compound, space group, system, method, remark, result
CdMgO4Zn2, #25, -, vdW-DF2, without LO-TO splitting, maximum zone-center phonon frequency (no LO-TO splitting) 534 cm⁻¹
BFTe, #38, -, mBEEF, -, directionally averaged hole effective mass (harmonic mean) 0.634 m_0
Cl6LiRu, #2, -, PBEsol+DMFT, -, highest long-lived on-site d-electron moment in the paramagnetic (PM) phase 2.274 Bohr magnetons; largest equal-time local magnetic moment of any d shell 2.628 Bohr magnetons
ZrTiV10, C2/m, -, MACE-MPA-0 (machine-learned potential), -, heat of formation 0.10 eV atom⁻¹
spinel CdIn2O4, #227, -0.5% [001] uniaxial strain, HSE06, without LO-TO splitting, maximum zone-center phonon frequency (no LO-TO splitting) 612 cm⁻¹
IrSiTi, #62, -, mBEEF, -, volume 14.2 Å^3/atom
Cu3Ir2Pt, #187, (0001) plane strained biaxially by +2.25%, optB88-vdW, doubtful, strain energy 18.39 meV atom⁻¹
GeTiZn2, #123, -, PBEsol, without LO-TO splitting, maximum zone-center phonon frequency (no LO-TO splitting) 280 cm⁻¹
N2NbY, #194, (0001) plane strained biaxially by +4.5%, mBEEF, -, volume 12.9 Å^3/atom
Rb2MgCdF6, Fm-3m, +2.25% biaxial strain in the (001) plane, PBEsol, without LO-TO splitting, maximum zone-center phonon frequency (no LO-TO splitting) 471 cm⁻¹
AgAsCaO4, #63, -, PET-OMat-S (machine-learned potential), -, volume 14.4 Å^3/atom
RuTi4, #87, in the unit cell of Zr4Ru, optPBE-vdW, -, calculated E_gap 0.00 eV